## amorphous In-Ga-Zn oxide (In:Ga:Zn = 1:2:1), O vacancy (charge +1; the missing O was bonded to 1 In and 2 Ga; nearest metals Ga at 1.7 Å, In at 2.7 Å, Ga at 2.9 Å, Ga at 3.0 Å and Zn at 3.1 Å)
DFT-r2SCAN results
remark: not checked against measurements; a learned potential made the glass; this form is never the stable one in HSE06
square root of the second central moment of the full EPR spectrum due to In, Ga and H hyperfine interactions: 142.6 mT
residual In, Ga and H hyperfine-induced ESR width without the dominant nucleus (SD of the full spectrum about its centre): 6.4 mT
unpaired-spin participation ratio relative to the cell size (about 170 atoms): 0.021

## isolated neutral C–Hf diatomic system, most stable electronic state found within the spin-unrestricted approach
scalar-relativistic LDA results
remark: unlike r2SCAN's
number of unpaired electrons (n_α − n_β) at r = 0.25 Å: 2
number of unpaired electrons (n_α − n_β) at r = 0.3 Å: 2
number of unpaired electrons (n_α − n_β) at r = 0.35 Å: 2
number of unpaired electrons (n_α − n_β) at r = 0.6 Å: 2
number of unpaired electrons (n_α − n_β) at r = 1.1 Å: 0.00
number of unpaired electrons (n_α − n_β) at r = 1.3 Å: 0.00

## F* on Si-terminated NbSi₂(10-12) (* = surface-bound atom)
rev-vdW-DF2 results
ΔZPE of adsorption: 0.05 eV
adsorbate net charge from Bader charge analysis: -0.86 e
adsorption-induced work function shift Δφ for a surface area of 1.53 nm² per adsorbate: -0.03 eV
upper end of the adsorbate's harmonic vibrational spectrum: 485 cm-1

## the fourth transition state in the aqueous cleavage of the Si-N bond of Si(NH2)3-N(CH3)SiH3 (a cluster model of SiCN) by HF with H3O⁺, 3 further explicit waters, etchant at 1 mol/L, its parts already together, associative path; at this point: H transfer
ωB97M-V/SMD//B3LYP-D4 results
Wiberg bond order (WBO) of the silicon–nitrogen bond to the leaving group: 0.54
IAO partial charge of the central Si: 1.76 e
IAO partial charge of the leaving nitrogen atom: -0.86 e

## N on Cl's site in free-standing monolayer ZrNCl (β)
dielectric-dependent range-separated hybrid r2SCAN results
highest stable charge state: 2 e
smallest stable q (signed): -2 e

## adsorbate-free Ti(0001), reaction MoO2Cl2 → MoO2Cl* + Cl* (dissociative adsorption), 1.19 nm² supercell
r2SCAN+rVV10 results
remark: other bonds change too; r2SCAN+rVV10's magnetism here may be an artefact; the saddle covers only a later part of the step
d(Mo–Cl) at the TS (bond cleaved): 3.80 angstrom
lower bound on the imaginary vibrational wavenumber of the transition state: 94 cm-1

## isolated neutral Cr–Zr diatomic system, minimum-energy electronic state among those found
scalar-relativistic r2SCAN results
HOMO energy at 2 Å: -3.48 eV

## gas-phase reaction AlMe2(OH) → AlMe(OH) + Me
r2SCAN-D4//PBE0-D3(BJ) results
remark: not checked against measurements
enthalpy of bond dissociation at 298 K: 317.7 kJ mol⁻¹

## a free-standing (100) film of 6 cation layers cut from polar orthorhombic (Pca21) Hf0.5Zr0.5O2, polar axis c, Hf and Zr in alternate planes, with 2 HF taken up on each face per 26 Å² cell
r2SCAN+rVV10 results
remark: not checked against measurements; sensitive to the arrangement of H
vacuum level (VL) offset of the +P face with respect to the −P face: -0.18 eV
ionisation energy change ΔIE from the bare film (bulk band-edge reference, two-face average): -0.29 eV

## gas-phase dissociation SnCl2(OMe) → SnCl2 + OCH3
ωB97M-V//ωB97X-D3(BJ) results
remark: not checked against measurements
bond dissociation energy at 0 K: 1.26 eV

## amorphous InGaZnO4 of low density (5.53 g/cm³), O atom (bonded to 2 In and 1 Zn; 3.93 Å from the defect) at an O vacancy holding one H (charge -1; as H on metal; the missing O was bonded to 2 In and 1 Zn; nearest metals In at 2.0 Å, In at 2.1 Å, Zn at 2.7 Å, Zn at 3.5 Å and In at 3.6 Å)
DFT-r2SCAN results
remark: such values missed their lab check; a learned potential made the glass; it may ionize in a larger cell; metals trap two of the electrons, and in HSE06 such forms are almost never as stable as charge +1
electric quadrupole coupling constant C_Q of the O-17 nucleus: 4.76 MHz
asymmetry parameter η of the electric field gradient tensor: 0.51

## diamond-cubic Ge (space group Fd-3m), N on Ge's site, at the measured lattice, charge -1, atom: Ge with 1 N at 1.94 Å and 3 Ge at 2.44 to 2.53 Å, 1.9 Å from the defect
PBEsol ΔSCF on r2SCAN geometries results
remark: such values missed their lab check; one k-point can split like atoms by about 0.3 eV
Ge 2p XPS chemical shift relative to the defect-free host: 0.22 eV